Calculated properties

With r2SCAN+rVV10, we obtain for a metal-ferroelectric-metal stack of (001)-oriented Pca2_1 Hf₀.₅Zr₀.₅O₂ and Ni(001) electrodes at zero bias (4 cation layers thick, ordered cation sublattice, fcc Ni matched to the film's in-plane cell, single-domain model with abrupt interfaces, polarization taken relative to cubic fluorite, P-tail interface) (remark: not checked against measurements) an interface distance d from the film's terminal cations to the electrode's first atomic layer of 2.78 Å, a vertical buckling in the electrode's terminating layer at the interface of 0.35 Å, a net charge of the nearer electrode half by Bader partitioning, normalised to interface area of 2.32 e/nm², a mean magnetic moment in the electrode's first plane of 0.79 μB, an average net charge on the film's outermost oxygen atoms from Bader analysis of -1.22 e and a maximum height of the film's O atoms above its outermost cation plane of 1.30 Å.

Calculations on the aqueous MoO₂(OH)-OMoO₂OH + HF₂⁻ reaction (Mo–O cleavage, MoO₃ cluster model) (no further explicit waters, etchant at 1 mol/L, an alternative to the lowest path found, a path on which the metal first binds the new group) with ωB97M-V/C-PCM//B3LYP-D4 (remark: this method missed its lab check; the metal has fewer neighbors than in many solids, so may react far more easily than its film; the metal may hold too few waters; with so few waters the barrier may be far off; ωB97M-V's barriers on metals are below measured ones; forms with a further bridge, which can be much lower, were left out) yield an effective activation Gibbs energy at 25 °C (maximum rise above the lowest preceding minimum, reactants included) of 45.9 kJ/mol.

With RPBE//r2SCAN+rVV10, we obtain for the reaction O(surface) + F2(g) → 2 F(surface) + 1/2 O2(g) on initially bare α-Al2O3(1-102), after replacing 8.2 O per nm² by 2 F each (1.22 nm² cell) (remark: not checked against measurements; a rebuilt layer, which a real surface needn't reach) an average reaction energy from zero to this coverage of -4.83 eV.

Calculations on an O atom (bonded to 2 Ga and 2 Zn; 2.99 Å from the defect) at an O vacancy holding one H (charge -1; as H on metal; the missing O was bonded to 2 Ga and 1 Zn; nearest metals Ga at 1.9 Å, Zn at 2.1 Å, Ga at 2.6 Å, Zn at 3.0 Å and Zn at 3.1 Å) in amorphous Ga-Zn oxide (Ga:Zn = 1:1) with HSE06 on r2SCAN geometries (remark: such values missed their lab check; a learned potential made the glass; metals trap two of the electrons; the sign means little, as η is near 1) yield a ¹⁷O C_Q of 2.49 MHz.

Calculations on a single Co adatom on Ta(110) with W in a quarter of its top layer with r2SCAN+rVV10 (remark: not checked against measurements; functionals disagree on its spin; the added element's arrangement is assumed) yield a lowest-barrier direction's hop activation energy of 0.776 eV.

Calculations on a vacancy–S defect pair (VO–SO) in cubic Y₂O₃ (lowest-energy state along the hop path) with r²SCAN (remark: a rival form or path lies close; not checked against measurements) yield a relaxation volume ΔV_rel of the +2 charge state, Fermi energy at the valence band edge of 10.9 Å^3 and a relaxation volume (charge state +2, electron reservoir at the CBM) of 19.6 Å^3.

Calculations on a vacancy–In defect pair (VO–InSn) in α-SnO (charge -1, atom: In with 3 O at 2.35 to 2.38 Å, part of the defect) with PBEsol ΔSCF on r2SCAN geometries (remark: such values missed their lab check, which had only other elements) yield an In 3d core-level shift with respect to In_Sn in the -1 charge state of -0.02 eV.

With r²SCAN, we obtain for a Zn atom (bonded to 4 O; 3.56 Å from the defect) at an O vacancy holding one H (charge +1; as H on metal; the missing O was bonded to 4 Zn; nearest metals Zn at 1.9 Å, Zn at 2.0 Å, Zn at 2.2 Å, Zn at 2.3 Å and Zn at 2.7 Å) in amorphous InZnO_x (In/Zn = 1/5) (remark: not checked against measurements; a learned potential made the glass; without the cell's charged background, about 0.2 eV higher per unit of positive charge; with the core hole its sign may differ) an initial-state Zn 1s core-level binding energy shift relative to the Zn average in the defect-free film of 0.14 eV and an initial-state contribution to the Zn 1s binding energy shift, referenced to the same atom with no defect present of 0.18 eV.

Calculations on an In atom (bonded to 6 O; 3.85 Å from the defect) at interstitial H (charge -1; as H on metal; nearest metals Zn at 1.6 Å, Zn at 1.9 Å, In at 2.0 Å, Zn at 2.2 Å and In at 3.4 Å) in non-crystalline In–Ga–Zn oxide with [In]:[Ga]:[Zn] = 5:1:6 with r²SCAN (remark: not checked against measurements; a learned potential made the glass; usually not the lowest form at this charge; without the cell's charged background, about 0.2 eV higher per unit of positive charge; with the core hole its sign may differ) yield an initial-state In 1s core-level binding energy shift relative to the In average in the defect-free film of -0.49 eV and an initial-state contribution to the In 1s binding energy shift, referenced to the same atom with no defect present of -0.05 eV.

Calculations on the band of the symmetric C-H stretch of CH2 bonded to two C (mixed with the symmetric C-H stretch of CH3 bonded to C; one mode per cell) at the reacting site after the step O-H* + O-Si(nPr)Cl2* → (O)2Si(nPr)Cl* + HCl (earlier: Si(nPr)Cl3 binds at O-H and loses Cl as HCl) on amorphous SiO₂ surface model (OH coverage = 4.1 nm⁻²) (1.5 nm² surface cell) with PBEsol (remark: not checked against measurements; one small patch, and a learned potential made the glass; the product may have lower forms) yield a per-cell infrared absorption intensity for light polarized normal to the surface of 15 km/mol.

Calculations on a substitutional Os impurity at the Ga site (OsGa) in monoclinic Ga₂O₃ (Ga site surrounded by 6 O atoms averaging 2.00 Å away, m_tot(q = +2) = 3 μB, m_tot(q = +1) = 2 μB) with HSE06 (remark: the host also self-traps holes; such energies were too low in their lab check) yield a vertical luminescence energy for valence-band hole capture, initial defect charge +1 of 1.02 eV and a vertical valence-band-to-defect transition energy, initial charge +2 of 2.76 eV.

Calculations on chlorine interstitial defect in a-In-Ga-O, In/Ga = 1/2 (charge -1, as a chloride ion, with Cl bonded to In at 2.56 Å, In at 2.56 Å, In at 2.73 Å) with r²SCAN (remark: a learned potential made the glass) yield an ω_max of the defect (harmonic, host fixed) of 260 cm^-1 and a net atomic charge of that Cl from Bader analysis of -0.66 e.